Calculated properties

Formula & System & Theory & Remark & Result \\
\hline
the reaction hfac* + NH3* → Hhfac* + NH2* on Cu(111) & Hhfac: hexafluoroacetylacetone (enol), hfac: hexafluoroacetylacetonate & harmonic transition-state theory on RPBE//rev-vdW-DF2 & - & log10 of the backward rate constant in site⁻¹ s⁻¹ at 300 °C and unit coverages 10.2 \\
the gas-phase dissociative ionization e⁻ + VCl3I → VCl2I⁺ + Cl + 2 e⁻ & - & PBE0-D3(BJ)//ωB97X-D3(BJ) & not checked against measurements & thermochemical threshold E_th(0 K) 12.04 eV \\
cyclo[C(CH2CH3)(SiH2)CHCHCHCH] adsorbate on the Ru/Si-terminated (110) facet of RuSi (CsCl type) & - & RPBE//rev-vdW-DF2 & the same calculation in rev-vdW-DF2 missed its lab check & formation energy (gas-phase references: CH4, SiH4, H2) 7.78 eV \\
CH2CHC* → CHCHC* + H* on the Si-terminated (10-11) surface of hexagonal MoSi2 & - & rev-vdW-DF2 & - & breaking C-H bond distance at the TS 1.47 Å; modulus of the imaginary harmonic frequency of the transition structure on a rigid slab 875 cm^-1; net QTAIM charge on the adsorbate in the transition state -2.33 e; ΔZPE‡ (forward) -0.15 eV \\
the gas-phase dissociation Ti(C5Me5)(OMe) → Ti(C5Me5) + OCH3 & - & r2SCAN-D4//ωB97X-D3(BJ) & not checked against measurements; a ground state's spin is unsure & bond strength (BDE, 0 K) 4.88 eV \\
amorphous SiO2 bearing 4.1 silicon-bound CH3 groups per square nanometer & O atom (in C5H8O2; bonded to C, and to Si of the surface) of reacted acetylacetone (enol) (turned into C6H11O2 (with CH3 from the slab, on Si)), coverage 0.69 per nm² & HSE06 ΔSCF on r2SCAN+rVV10 geometries & not checked against measurements; one small patch, and a learned potential made the glass; other products may be lower & chemical shift ΔE_b of the O 1s photoelectron line against C-bonded O in acetylacetone vapour 0.35 eV \\
ZrO2 in the tetragonal P42/nmc structure with Sc replacing 12.5% of the cations, charge-balanced by vacancies on 3.12% of the O sites & stress-free, one quasi-random Zr28Sc4O62 cell & r²SCAN & the same calculation in r2SCAN+rVV10 missed its lab check; the polar phase is strongly distorted & energy referenced to the polar Pca21 structure -6.4 meV per formula unit \\
amorphous Ga-Zn oxide (Ga:Zn = 1:2) & Ga atom (bonded to 4 O; 2.83 Å from the defect) at interstitial H (charge -1; as H on metal; nearest metals Zn at 1.6 Å, Zn at 1.8 Å, Ga at 2.8 Å, Ga at 2.9 Å and Ga at 3.1 Å) & r²SCAN & not checked against measurements; a learned potential made the glass; usually not the lowest form at this charge; without the cell's charged background, about 0.2 eV higher per unit of positive charge; with the core hole its sign may differ & Ga 1s binding energy shift in the initial-state approximation, relative to the Ga mean in the pristine film 0.25 eV; initial-state ΔBE(Ga 1s) vs. the same atom without the defect 0.06 eV \\